formula; symmetry; system; method; remark; result
Mn₂VGa; Fm-3m; neutral Mn vacancy (Vac_{Mn}), Mn-rich; DFT-r2SCAN; -; "ΔEf without atomic relaxation 1.58 eV; total magnetic moment change ΔM -3.7 μB"
4H-silicon carbide; -; In at the C position (In_{C}), site 2b at 1/3 2/3 0.44; r2SCAN with HSE06 band edges; further charges may be stable; "number of singly occupied orbitals in the 0 charge state 1; number of singly occupied orbitals in the -1 charge state 0.00"
monoclinic ZrO2; P21/c; Sr on Zr's site next to interstitial F; DFT-HSE06; "Sr_Zr–F_i(-1) can rearrange into a lower defect; the host may rearrange around Sr_Zr–F_i(-1); Sr_Zr–F_i can rearrange into a lower defect; the host may rearrange around Sr_Zr(0); F_i can rearrange into a lower defect"; pairing energy (> 0 is attractive) for Sr_{Zr} (q = 0) + Fᵢ (q = -1) -> (Sr_{Zr}-Fᵢ) (q = -1) 2.28 eV
romarchite (tin monoxide); -; defect pair of Ga at the Sn position and K at the Sn position (Ga_{Sn}–K_{Sn}); DFT-r2SCAN; -; "metastable E(0/−) - E_VBM 0.25 eV; metastable E(−/2−) - E_VBM 0.18 eV"
Sn₃SbF₉; Pbcm; -; DFT-r2SCAN; -; "E_above_hull 2 meV/atom; E_coh per atom 3.99 eV/atom; crystal density 4.75 g/cm3; spin-orbit-corrected formation energy per atom -2.420 eV/atom"
rubidium tetrachloromanganate(II) (Rb₂MnCl₄); I4/mmm; (110) facet, terminated by a half-occupied layer of Cl, with Rb₂MnCl₂ beneath, from the bulk band edges; r2SCAN+U+rVV10; -; electron affinity 2.2 eV
elpasolite Cs2NaBiF6; Fm-3m; (100) surface, ending in NaBiF4 over Cs2F2, from the bulk band edges; DFT-HSE06; -; E_vac − E_VBM 6.5 eV
3R-gallium selenide; -; Sb at the Se position (Sb_{Se}), site 3a at 0 0 0.29; r2SCAN+rVV10 with HSE06 band edges; -; "number of singly occupied orbitals in the 0 charge state 1; number of singly occupied orbitals in the -1 charge state 0.00"
alpha-Si3N4; P31c; Ti on Si's site, site 6c at 0.08 0.51 0; r2SCAN with HSE06 band edges; -; "number of singly occupied orbitals in the 0 charge state 0.00; number of singly occupied orbitals in the -1 charge state 1; number of singly occupied orbitals in the -2 charge state 2"
alumina (Al₂O₃); C2/m; migration of the Zn interstitial, θ-phase, q=+2; DFT-HSE06; -; migration barrier along [0 1 0] 1.00 eV
Sr₅Al₂As₆; Pbam; (110) facet, Al-terminated, with As beneath, from the bulk band edges; DFT-HSE06; -; E_vac − E_VBM 4.5 eV
CuPt-type PtAg; -; (10-11) facet, Pt-terminated, with Ag beneath and, on the other side, Ag-terminated, with Pt beneath; DFT-r2SCAN; -; "average surface energy of the two slab faces 1.63 J m⁻²; mean surface stress (fxx + fyy)/2 (tension positive) 1.1 N/m"
Zr₂TaC₂; C2/c; -; DFT-r2SCAN; -; "DOS at the Fermi level (SOC included) 0.33 per eV per atom; cohesive energy including spin-orbit coupling 7.60 eV/atom"
As2O5; P41212; interstitial H, in equilibrium with the phases into which the crystal would decompose; r2SCAN with HSE06 band edges; further charges may be stable; ΔEf(q = +1) with the Fermi energy at the VBM -1.77 eV
fergusonite yttrium niobate; -; Nb-on-Y antisite defect (Nb_{Y}); DD-RSH-CAM; -; "E(2+/+) - E_VBM 3.53 eV; E_CBM - E(2+/+) 2.86 eV; E(+/0) - E_VBM 4.70 eV; E_CBM - E(+/0) 1.69 eV; E(0/−) - E_VBM 5.08 eV; E_CBM - E(0/−) 1.32 eV"
BaSr₅O₆; C2/m; (111) facet, Sr₂O₂-terminated, with BaSrO₂ beneath, from the bulk band edges; DFT-HSE06; -; E_vac − E_VBM 4.3 eV
ordered In₀.₅Al₀.₅N; I-42d; Al vacancy (V_{Al}); DFT-HSE06; -; "E(0/−) - E_VBM 2.05 eV; E_CBM - E(0/−) 0.49 eV; E(−/2−) - E_VBM 2.12 eV; E_CBM - E(−/2−) 0.41 eV"
α-gallium nitride; -; defect pair of Sn at the Ga position and a H interstitial (Sn_{Ga}–Hᵢ); DFT-HSE06; -; "metastable E(2+/+) - E_VBM 2.56 eV; metastable E_CBM - E(2+/+) 0.63 eV; metastable E(+/0) - E_VBM 1.63 eV; metastable E_CBM - E(+/0) 1.57 eV"
AgMg2AlSe4; I-42m; Ag migration by the vacancy mechanism, charge: 1, path: the easiest; HSE06 on a learned potential's paths; -; barrier height for migration 1.19 eV
yttrium(III) selenide (Y₂Se₃); Fddd; Zr at the Y position (Zr_{Y}), site 16g at 0.12 0.12 0.04, in the growth that favours it most; r2SCAN+rVV10 with HSE06 band edges; further charges may be stable; defect formation energy with EF halfway between the VBM and CBM -0.30 eV
LaAgAl; Pnma; paired Ag-on-Al and Al-on-Ag antisites, charge: 0; DFT-r2SCAN; -; site-exchange energy for two neighboring atoms -0.13 eV
Ag2InAlSe4; I-4; Se vacancy; r2SCAN+rVV10 with HSE06 band edges; -; "number of singly occupied orbitals in the +2 charge state 0.00; number of singly occupied orbitals in the 0 charge state 0.00; number of singly occupied orbitals in the -1 charge state 1"
SBN50 (BaSrNb₄O₁₂); P4/mmm; (100) facet, terminated by a half-occupied layer of O, with SrNb₂O₂ beneath, from the bulk band edges; DFT-r2SCAN; -; electron affinity 5.5 eV
MgRh4; I4/m; (121) surface, ending in MgRh4 over MgRh4; DFT-r2SCAN; -; "outward displacement of the outermost Rh atoms relative to the slab centre -0.10 Å; outward displacement of the outermost Mg atoms relative to the slab centre 0.29 Å"
Ba₂TiS₄; Pnma; F at the S position (F_{S}), site 4c at 0.19 0.25 0.4; r2SCAN+rVV10 with HSE06 band edges; further charges may be stable; "number of singly occupied orbitals in the +1 charge state 0.00; number of singly occupied orbitals in the 0 charge state 1"
Ag₂SnTeS₂; Imm2; Fe at the Sn position (Fe_{Sn}); r2SCAN+rVV10 with HSE06 band edges; further charges may be stable; "number of singly occupied orbitals in the +1 charge state 1; number of singly occupied orbitals in the -1 charge state 5"
Hf₆FeGa₂; P-62m; (0001) facet, Hf₃Ga₂-terminated, with Hf₃Fe beneath; DFT-r2SCAN; -; workfunction 3.5 eV
Y₂MoO₆; P4₂/mnm; (110) facet, O-terminated, with 2 O beneath; DFT-r2SCAN; -; theoretical surface bandgap Eg 2.16 eV
baddeleyite-type hafnium oxide; -; Ni at the Hf position (Ni_{Hf}); r2SCAN with HSE06 band edges; -; photoluminescence linewidth at 300 K for recombination of a conduction-band electron with the defect in charge state -1 0.67 eV
Na2Sn(OH)6; R-3; (10-11) surface, ending in OH over Na; r2SCAN+rVV10; -; γ_surf 0.4 J m⁻²
infinite-layer LaNiO₂; -; (001) facet, terminated by a half-occupied layer of NiO₂, with La beneath; DFT-r2SCAN; -; Ni magnetic moment (topmost sites, within atomic spheres) 0.83 μB
SrLaSbTe; R3m; Li at the Sr position (Li_{Sr}); r2SCAN+rVV10 with HSE06 band edges; -; "E(0/−) - E_VBM 0.03 eV; E_CBM - E(0/−) 0.89 eV"